- MnTiTe<sub>4</sub> in C2/m, monoclinic: PBEsol+DMFT calculated band gap E<sub>g</sub> 0.00 eV